Computed values

Formula & Symmetry & Functional & Remark & Formation enthalpy [eV atom⁻¹] \\
\hline
Hg3Mg5S5Se3 & P3m1 & GGA-PBEsol & - & -0.91 \\
tetragonal AuAgIr2Hf8 & I4/mmm, No. 139 & BLYP & doubtful: it includes the strain energy of another functional's geometry & -0.49 \\